Simulation summary

Q: What does DD-PBE0 on HSE06 geometries give for an Au–Ge defect pair (Au_Si–Ge_Si) in Si (silicon) (charge +1, spin 1, about Cs symmetry, nucleus: Si with 4 Si at 2.34 to 2.36 Å, 3.88 Å from the atom with the most spin, mean of 2 alike) (remark: the ground state is unsure)?
A: The net spin on the atom (in its Voronoi cell) is 0.039 electrons.

Q: What does HSE06 give for an O–Sc defect pair (O_C–Sc_Si) in 4H-silicon carbide [P63mc] (4H polytype, charge 0, spin 1/2, on the hexagonal site of C and the quasi-cubic site of Si, about C1 symmetry, nucleus: Si with 3 C at 1.86 to 1.87 Å, with the most spin)?
A: The net spin on the atom (in its Voronoi cell) is 0.440 electrons, the net s spin on the atom (in its PAW sphere) is 0.039 electrons, the net p spin on the atom (in its PAW sphere) is 0.179 electrons and the net d spin on the atom (in its PAW sphere) is 0.005 electrons.

Q: What does DD-PBE0 on HSE06 geometries give for a F–Ti defect pair (F_O–Ti_Hf) in monoclinic hafnium oxide (charge -1, spin 1, on the O site with 3 Hf at a mean 2.08 Å, about C1 symmetry, nucleus: Hf with 7 O at 2.06 to 2.25 Å, 4.0 Å from the atom with the most spin)?
A: The net spin on the atom (in its Voronoi cell) is 0.004 electrons.

Task: estimate the r2SCAN on HSE06 geometries result for a F–F defect pair (F_O–F_O) in theta-alumina (charge -1, spin 1/2, on the O site with 3 Al at a mean 1.83 Å and the O site with 3 Al at a mean 1.79 Å, about C1 symmetry, nucleus: F with 2 Al at 1.81 to 1.82 Å, part of the defect, 3.0 Å from the atom with the most spin).
Answer: net spin on the atom (in its Voronoi cell) 0.011 electrons